LAK on r²SCAN geometries predicts that an O atom (bonded to 3 In; 3.61 Å from the defect) at an O vacancy holding one H (charge +1; as H on metal; the missing O was bonded to 2 In and 2 Zn; nearest metals Zn at 2.0 Å, In at 2.1 Å, Zn at 2.1 Å, In at 2.5 Å and Zn at 2.9 Å) in a-In-Zn-O (cation ratio In:Zn = 1:2) (remark: such values missed their lab check; a learned potential made the glass) has a ¹⁷O quadrupole coupling C_Q (eQV_zz/h) of 4.63 MHz.
HSE06 on r²SCAN geometries predicts that an O atom (bonded to 4 In; 3.26 Å from the defect) at an O vacancy (charge +2; the missing O was bonded to 3 In; nearest metals In at 2.1 Å, In at 2.2 Å, In at 2.5 Å, In at 3.4 Å and In at 3.8 Å) in In<sub>2</sub>O<sub>3</sub> (amorphous) (remark: such values missed their lab check; a learned potential made the glass) has a ¹⁷O quadrupole coupling C_Q (eQV_zz/h) of -2.54 MHz.
r²SCAN predicts that an O atom (bonded to 3 Ga; 3.48 Å from the defect) at an O vacancy holding two H (charge 0; as two H on metals; the missing O was bonded to 3 Ga; nearest metals Ga at 1.9 Å, Ga at 2.0 Å, Ga at 2.1 Å, Ga at 3.7 Å and Ga at 3.9 Å) in a-In-Ga-O (cation ratio In:Ga = 1:5) (remark: such values missed their lab check; a learned potential made the glass) has a ¹⁷O quadrupole coupling C_Q (eQV_zz/h) of 5.20 MHz and a η (EFG) of 0.56.
r²SCAN predicts that an O atom (bonded to 4 In; 3.43 Å from the defect) at an O vacancy (charge +2; the missing O was bonded to 3 In; nearest metals In at 2.4 Å, In at 2.6 Å, In at 2.8 Å, In at 2.8 Å and Ga at 2.9 Å) in a-In-Ga-O (cation ratio In:Ga = 3:1) (remark: such values missed their lab check; a learned potential made the glass) has a ¹⁷O quadrupole coupling C_Q (eQV_zz/h) of -1.50 MHz and a η (EFG) of 0.38.